LDA run on rhombohedral Ac2SH4 (R-3m, no. 166) finished: lowest optical phonon at the zone centre (negative if imaginary) = 66.72 cm⁻¹
MACE-MPA-0 (machine-learned potential) run on cubic Sr4Au4Bi3Sb (P-43m, no. 215) finished: shear modulus (Hill average) = 13.43 GPa, Young's modulus (Hill average) = 36.59 GPa, highest zone-centre vibration of the computed cell = 124.0 cm⁻¹, energy of mixing from SrAuBi and SrAuSb in the F-43m structure = 0.419 meV/atom, Poisson's ratio (Hill average) = 0.362, longitudinal speed of sound in a polycrystal = 2.701 km/s
r²SCAN+D3(BJ) run on CdI2-type hafnium(IV) sulfide, uniaxially strained by -4.5% along [11-20], zero transverse strain finished: mean distance to the nearest neighbour = 2.506 Å, shortest distance from S to its first shell of neighbours = 2.506 Å, longest distance from S to its first shell of neighbours = 2.537 Å
MS-PBEl run on tetragonal ZrIr2As2 (I4/mmm, no. 139) (remark: doubtful: it includes the strain energy of another functional's geometry) finished: formation energy = -0.30 eV per atom
PET-OMAD-S (machine-learned potential) run on triclinic Zn2SiSeS3 (P1, no. 1) (remark: without LO-TO splitting) finished: highest zone-center phonon = 508 cm⁻¹
HSE03+SOC run on trigonal CaYNi2As2 (P-3m1, no. 164) finished: computed band gap = 0.00 eV
SCAN run on cubic TiNiAgAl (F-43m, no. 216), at p = 8 GPa finished: density of states within about 0.2 eV of the Fermi level = 0.499 states/eV per atom, mean Fermi velocity = 3.714 10⁵ m/s
MACE-MPA-0 (machine-learned potential) run on tetragonal Pb4SeTe3 (P4/mmm, no. 123), +3% biaxial strain in (110), no Poisson relaxation finished: energy relative to the unstrained cell = 18.16 meV/atom, mean in-plane stress, positive in tension = 2.627 GPa
LDA run on B4AsP3 (Cm) finished: electron effective mass = 0.34 electron masses
r2SCAN run on orthorhombic HgBe3Te4 (Amm2, no. 38) finished: volume = 25.7 Å³ per atom
HSE03 run on rhombohedral RbAcSeTe (R3m, no. 160) finished: computed band gap = 2.57 eV
TM run on rhombohedral potassium peroxodicarbonate (KCO3) (R-3c, no. 167) finished: computed band gap = 0.00 eV